Fe1 Hf1 Ni1 Si2 (I-4m2), uniaxial strain ∥ [001]: -0.8% by PET-OMat-S (machine-learned potential) → E_strained − E_unstrained 0.571 meV atom⁻¹, uniaxial stress (tension positive) -1.689 GPa
HgO (P3221), +2.4% uniaxial strain along [0001] by MACE-MPA-0+D3(BJ) (machine-learned potential) → E_strained − E_unstrained 1.382 meV atom⁻¹, uniaxial stress (tension positive) 1.105 GPa
ordered In2As0.5P0.5Bi (I-4), under biaxial strain of +1.5% in the (001) plane, other dimensions fixed by PET-MAD-S 1.6 (machine-learned potential) → E_strained − E_unstrained 4.361 meV atom⁻¹, direction-averaged in-plane stress σip (positive for tension) 1.399 GPa
TaCrC (P3m1), +0.75% biaxial strain in the (11-20) plane by PET-OMat-S (machine-learned potential) → E_strained − E_unstrained 2.008 meV atom⁻¹, direction-averaged in-plane stress σip (positive for tension) 3.425 GPa
silver gallium telluride (I-42d), +3% (110) biaxial strain by DFT (r2SCAN) → E_strained − E_unstrained 13.16 meV atom⁻¹, direction-averaged in-plane stress σip (positive for tension) 2.243 GPa
Au1 Cu1 I4 Rb1 Tl1 (C2), uniaxial strain ∥ [100]: +1% by HSE12s → E_strained − E_unstrained 0.173 meV atom⁻¹, uniaxial stress (tension positive) 0.145 GPa
Al1 B2 P3 (P3m1), ε = +1.5% along [0001], all other strain components zero by OFR2 → E_strained − E_unstrained 2.954 meV atom⁻¹, uniaxial stress (tension positive) 4.591 GPa
Ag2 Mg2 P4 Sr3 (P-3m1), under biaxial strain of +2% in the (10-10) plane, other dimensions fixed by PET-OMAD-S (machine-learned potential) → E_strained − E_unstrained 7.133 meV atom⁻¹, direction-averaged in-plane stress σip (positive for tension) 2.414 GPa
B3 N2 P1 (I-4m2), uniaxial strain ∥ [110]: -2.4% by GFN1-xTB (tight binding) → E_strained − E_unstrained 6.211 meV atom⁻¹, uniaxial stress (tension positive) -10.56 GPa
distrontium germanide (Fm-3m), ε = -1.5% along [111], all other strain components zero by DFT (LDA) → E_strained − E_unstrained 1.714 meV atom⁻¹, uniaxial stress (tension positive) -0.797 GPa
rock-salt magnesium selenide, ε = +3.6% along [001], all other strain components zero by DFT (r2SCAN) → E_strained − E_unstrained 8.965 meV atom⁻¹, uniaxial stress (tension positive) 3.624 GPa
Pb1 S1 Se1 Sn1 (R3m), +2.4% (0001) biaxial strain by DFT (LDA) → E_strained − E_unstrained 7.604 meV atom⁻¹, direction-averaged in-plane stress σip (positive for tension) 2.006 GPa
O12 Se3 Te1 (P2), [001]–[010] shear strain: +3% by CHGNet 0.3.0 (machine-learned potential) → E_strained − E_unstrained 1.215 meV atom⁻¹, shear stress τ 1.176 GPa
ordered Mg0.5Zn0.5S0.25Se0.75 (P3m1), uniaxial strain ∥ [11-20]: +2% by r²SCAN+D3(BJ)-ATM → E_strained − E_unstrained 1.740 meV atom⁻¹, uniaxial stress (tension positive) 1.180 GPa
Al4As3Sb (Pmm2), -0.5% biaxial strain in the (001) plane by DFT (r2SCAN) → E_strained − E_unstrained 0.430 meV atom⁻¹, direction-averaged in-plane stress σip (positive for tension) -0.562 GPa
Mg1 N4 Ni1 Th2 (Pmm2), [001]–[100] shear strain: +3% by HSE12s → E_strained − E_unstrained 0.716 meV atom⁻¹, shear stress τ 0.512 GPa